Simulation summary

Ta₂Nb₂Mn(110) [I4/mmm] (8.9 Å thick film) was studied in r2SCAN+rVV10, where its work function equals 4.6 eV. SrGa₂Al(001) [Pnma] (11.4 Å thick film) was studied in r2SCAN+SOC, where its work function equals 3.5 eV. A (001)-oriented surface of michenerite (PdBiTe) (13.3 Å thick film) was studied in r2SCAN+SOC, where its work function equals 4.5 eV. Ti₂W(010) [P2₁/m] (6.7 Å thick film) was studied in DFT (PBEsol), where its work function equals 4.6 eV. Within r2SCAN+D3(BJ), ordered GaAs₀.₅Sb₀.₅(100) [P2₁] (11.4 Å thick film) is found to have a work function of 4.5 eV. TaV₅W₆(001) [Immm] (13.0 Å thick film) was studied in r2SCAN+SOC, where its work function equals 4.9 eV. Ta₄Mo₅(110) [I4/mmm] (13.6 Å thick film) was studied in r2SCAN+SOC, where its work function equals 4.7 eV. SnNi₂Se₃(0001) [P-3m1] (15.2 Å thick film) was studied in r2SCAN-L, where its work function equals 4.6 eV. Within r2SCAN meta-GGA, a (10-10) film of Ca2MgRh3 (about 10 Å thick (on the ordered crystal's own axes), with La for the outermost Ca) is found to have a work function of 2.7 eV. Ni₃Ge(100) [Pmmn] (8.1 Å thick film) was studied in HSE06 hybrid DFT, where its work function equals 4.9 eV. Within HSE06 hybrid DFT, Mg₄AgGa₅(110) [P4/mmm] (8.5 Å thick film) is found to have a work function of 3.9 eV. HfZrVN₃(010) [Imm2] (4.4 Å thick film) was studied in DFT (PBEsol), where its work function equals 2.7 eV.